DFT results

Compound & Symmetry & Case & Functional & Remark & Result \\
\hline
tungsten disilicide & I4/mmm & Ti diffusing by the vacancy mechanism, W-site substitutional–vacancy pair, vacancy also on the W site & r²SCAN & not checked against measurements; an upper bound; activation energies built on it missed their lab check & activation energy for migration within the (001) plane 6.94 eV; E$_{saddle}$,max (solute hops) − E$_{min}$ (solute–vacancy pair) 5.29 eV \\
the reaction CH3C(O)CHCHCHCHCH* + O* → CH2C(O)CHCHCHCHCH* + OH* on Mo(110) & - & - & optB88-vdW//rev-vdW-DF2 & not checked against measurements & reaction energy with each species adsorbed separately 0.53 eV \\
gaseous RhMeF2 & - & name: difluoro(methyl)rhodium & ωB97M-V//ωB97X-D3(BJ) & not checked against measurements & IE_v 10.20 eV; AIE 10.01 eV; electron affinity (vertical) 2.48 eV; EA_ad 2.78 eV; vertical detachment energy of the anion 3.00 eV \\
fluorinated α-Al$_{2}$O$_{3}$(0001) with 10.2×10¹⁴ F/cm² & - & reaction Al* + 3 F* + CO(g) → Al vacancy + AlF3(CO)(g) at a top Al atom (originally bonded to 3 F and 3 O), for a reconstructed variant of the surface, lateral cell area 1.37 nm² & r2SCAN+rVV10 & not checked against measurements; the starting site has a lower form; the surface has many rebuilt forms, and lower ones may exist & overall ΔE per removed atom 3.98 eV \\
gaseous GaH3(thf) & - & name: trihydrido(tetrahydrofuran)gallium & binary-encounter-Bethe (BEB) theory on Hartree-Fock orbitals with an ωB97M-V threshold & not checked against measurements & σ$_{max}$ (total electron-impact ionization) 15.1 Å²; electron energy E$_{max}$ at peak ionization cross section 78 eV \\
H2 adsorbed on Ru(0001) precovered with 1.3 dmbd per nm² & - & 1.59 nm² cell, dmbd: 2,3-dimethylbutadiene & rev-vdW-DF2 & - & q$_{Bader}$(ads) -0.09 e; work function change upon adsorption, ΔΦ -0.07 eV; harmonic ν$_{max}$ of the adsorbate 2107 1/cm \\
[In(CH$_{3}$N$_{5}$)(OH)(H$_{2}$O)$_{4}$]²⁺(aq) & - & octahedral, singlet, ligand bound by 1 ring N, protonated at ring N; ligand, in any protonation state: 5-aminotetrazolate & ωB97M-V/SMD//B3LYP-D4 with 12 explicit outer waters & - & total intrinsic atomic orbital (IAO) charge on the outer waters 0.58 e \\
tetragonal (P42/nmc) HfO2 with Gd on 6.25% of the cation sites and Nb on 6.25% of the cation sites & - & stress-free, one quasi-random Hf28Gd2Nb2O64 cell & GGA-PBEsol & not checked against measurements; the tetragonal cell is distorted, and is tetragonal only on average & short lattice constant of the pseudocubic cell 5.072 Å; intermediate-length cell edge in the pseudocubic setting 5.086 Å; max(a$_{pc}$, b$_{pc}$, c$_{pc}$) 5.178 Å \\
the aqueous conversion of [Sn(C5H7O2)(H2O)2]⁺ (distorted seesaw, singlet, ligand bound by 2 carbonyl O) to [Sn(C5H7O2)(H2O)]⁺ (trigonal pyramidal, singlet, ligand bound by 2 carbonyl O) & - & balanced by liquid water; ligand, in any protonation state: acetylacetonate & PBE0-D3(BJ)/SMD//B3LYP-D4 with no outer waters & not checked against measurements & change in standard Gibbs free energy at 25 °C 3.3 kJ mol⁻¹ \\
amorphous indium gallium oxide (1:5 In:Ga) with one O replaced by N & - & O site originally coordinated by two Ga at 1.83 and 1.85 Å and one In at 2.13 Å & DD-PBE0 & a learned potential made the glass; not checked against measurements, and a related check on crystals missed; one site in one model & (-/+) level's depth below the conduction band minimum 1.94 eV; (-/+) level relative to the valence band maximum 2.52 eV \\
aqueous equilibrium [Cu(SO4)(H2O)3]⁻ ⇌ [Cu(SO4)(OH)]²⁻ + 2 H2O + H⁺ & - & ligand, in any protonation state: sulfate & PBE0-D3(BJ)/SMD//B3LYP-D4 with no outer waters and a literature proton hydration energy & the same calculation in ωB97M-V/SMD missed its lab check; the method's mean absolute error on like measurements is 4.1 log units & pKa (25 °C) 9.0 \\
pair of neutral C and Te atoms in vacuum & - & lowest-lying state found, rV(r)/(Z_1Z_2) in atomic units & scalar-relativistic r2SCAN & not checked against measurements & screening function χ at an internuclear separation of 1 Å 0.0134; screening function χ at an internuclear separation of 1.1 Å 0.00912; screening function χ at an internuclear separation of 1.2 Å 0.00574; screening function χ at an internuclear separation of 1.3 Å 0.00318; screening function χ at an internuclear separation of 1.4 Å 0.00131; screening function χ at an internuclear separation of 1.5 Å -1.53e-05 \\